formula & space group & method & remark & energy relative to the Imm2 phase [meV/atom] \\
\hline
zinc-blende tin carbide & - & rev-vdW-DF2 & - & -255.4 \\
Pb2HfTiO6 & R3m & r2SCAN & doubtful: it includes the strain energy of another functional's geometry & -0.31 \\